Simulation summary

[DFT (LDA)] bcc strontium (001) surface, 16.3 Å slab (remark: doubtful: it includes the strain energy of another functional's geometry): surface energy = 0.4 J/m2
[rSCAN] Zn₃SSe₂ (100) surface [Cmc2₁, orthorhombic], 5.9 Å slab (remark: doubtful: it includes the strain energy of another functional's geometry): surface energy = 0.4 J/m2
[WC] fluorite calcium difluoride (111) surface, 15.9 Å slab (remark: doubtful: it includes the strain energy of another functional's geometry): surface energy = 0.4 J/m2; vs observed: surface energy 0.45 J/m² (fluorite, single crystal, (111) face, cleavage)
[PBE+D3(BJ)] gallium monophosphide (110) surface, 17.3 Å slab: surface energy = 1.0 J/m2; vs observed: surface energy 0.94 J/m² ((110) face, fracture energy, fracture experiments)
[DFT (LDA)] Cd2PCl [P3m1], (11-20) surface, 6.4 Å film (remark: doubtful: it includes the strain energy of another functional's geometry): surface energy = 0.3 J/m2
[MACE-MPA-0 (machine-learned potential)] PtCu₅ (010) surface [C2/m, monoclinic], 11.8 Å slab: surface energy = 1.4 J/m2
[DFT-PBE] Cu [Fm-3m], (111) surface, 10.5 Å film: surface energy = 1.3 J/m2; vs observed: Cu (Fm-3m): mean surface energy 1.78 J/m²
[DFT (LDA)] Ni₃Sn₄ (110) surface [C2/m, monoclinic], 7.6 Å slab (remark: doubtful: it includes the strain energy of another functional's geometry): surface energy = 1.4 J/m2
[Stillinger-Weber (force field)] Cd₅S₂Se₂Te (100) surface [Imm2, orthorhombic], 8.6 Å slab: surface energy = 0.8 J/m2
[PET-OMat-S (machine-learned potential)] TiMoCu₂ (010) surface [Pmn2₁, orthorhombic], 9.6 Å slab: surface energy = 1.3 J/m2
[DFT (LDA)] V₂MnFe (110) surface [P4/mmm, tetragonal], 8.0 Å slab (remark: doubtful: it includes the strain energy of another functional's geometry): surface energy = 3.3 J/m2
[PET-OMat-S+D3(BJ) (machine-learned potential)] ZrPtSi (110) surface [F4̄3m, cubic], 6.4 Å slab: surface energy = 2.4 J/m2
[DFT-PBE] MgLaHg₂ (110) surface [Fm3̄m, cubic], 7.9 Å slab: surface energy = 0.7 J/m2
[DFT-PBEsol] RbAuS (100) surface [Cmcm, orthorhombic], 9.9 Å slab: surface energy = 0.2 J/m2
[DFT-PBE] IrCoGeSi (100) surface [P2₁, monoclinic], 4.7 Å slab: surface energy = 1.1 J/m2
[DFT-PBE] Al2CO [P-6m2], (11-20) surface, 5.2 Å film (remark: doubtful: it includes the strain energy of another functional's geometry): surface energy = 1.3 J/m2
[PET-MAD-S 1.6 (machine-learned potential)] K₂Au₂GeSe₄ (010) surface [Fddd, orthorhombic], 7.0 Å slab: surface energy = 0.2 J/m2
[DFT-PBE] Mo₂Re (001) surface [Fmmm, orthorhombic], 19.9 Å slab: surface energy = 3.0 J/m2
[DFT-PBE] Mo₃InSe₃ (0001) surface [P6₃/m, hexagonal], 11.2 Å slab (remark: doubtful: it includes the strain energy of another functional's geometry): surface energy = 0.8 J/m2
[PET-MAD-S 1.6+D3(BJ) (machine-learned potential)] α-MgH2 [P42/mnm], (100) surface, 9.0 Å film: surface energy = 0.8 J/m2
[rev-vdW-DF2] Sc₂InN₃ (001) surface [Immm, orthorhombic], 19.4 Å slab (remark: doubtful: it includes the strain energy of another functional's geometry): surface energy = 2.8 J/m2
[DFT-PBEsol] Ba2TiNbS6 [P-3m1], (10-10) surface, 17.5 Å film: surface energy = 0.3 J/m2
[DFT-PBEsol] Ru [Fm-3m], (001) surface, 5.6 Å film: surface energy = 3.5 J/m2
[DFT-PBE] TiSnS4 [Imma], (110) surface, 7.6 Å film: surface energy = 0.3 J/m2